Calculated properties

## copper dialuminide (I4/mcm, No. 140), Sc diffusion by exchange with a vacancy, on Al's site, paired with a vacancy of Al
RPBE on r²SCAN geometries results
remark: the same calculation in r2SCAN missed its lab check; an upper bound
activation energy of diffusion at a fixed vacancy concentration: 0.53 eV

## amorphous InGaZnO4 slab bearing 6.9 OH per square nanometer of surface, band of the bend of OH bonded to Al and In (one mode per cell) at the reacting site before the step O-H* + O-AlMe2* → (O)2AlMe* + CH4 (earlier: AlMe3 monomer binds at O-H and loses Me as CH4), 1.2 nm² cell
rev-vdW-DF2 results
remark: such values missed their lab check in r2SCAN+rVV10; one small patch, and a learned potential made the glass
harmonic wavenumber: 788 cm-1

## rutile TiO2 with 2 Y for Ti and 1 W for Ti in 16 formula units, lowest arrangement found, stress-free, space group P1, the ideal rutile cell's axes a ≤ b
DFT-PBEsol results
remark: not checked against measurements; the rutile cell can't hold a distortion that may lower it; undoped rutile TiO2 comes out much too soft; includes local shifts around the defects
mean polar displacement of Ti along a: 0.011 Å
mean polar displacement of Ti along b: 0.010 Å
mean polar displacement of Ti along c: 0.096 Å

## an O vacancy with added 2 F near the interface of amorphous SiO2 on β-Ga2O3(-201), 1.0 Å into the β-Ga2O3 from interface 1
DFT-r2SCAN results
remark: one site in one model; not checked against measurements
binding energy (positive if bound) relative to 2 free F atoms (charge +1 before and after): 8.91 eV
binding energy (positive if bound) relative to 2 free F atoms (charge 0 before and after): 11.32 eV
binding energy (positive if bound) relative to 2 free F atoms (Fermi level at the VBM of β-Ga2O3): 5.88 eV
binding energy (positive if bound) relative to 2 free F atoms (Fermi level at mid-gap of β-Ga2O3): 8.77 eV
binding energy (positive if bound) relative to 2 free F atoms (Fermi level at the CBM of β-Ga2O3): 11.32 eV